HISS gives a Sb_Si substitution at a Si dangling bond backed by two C and one N, near the interface of nitridated SiO₂ on 4H-SiC(112̄0) (0.7 Å into the 4H-SiC from interface 1) (remark: one site in one model; shallow levels aren't counted) a stable charge across the gap of 4H-SiC of 0.00 e.